First-principles data

tetragonal Cr1 Pt4 Rh4 (I4/mmm, tetragonal) | r2SCAN | V/N: 14 Å^3/atom
triclinic Li12 Mo5 O17 (P-1, triclinic) | r2SCAN | V/N: 9 Å^3/atom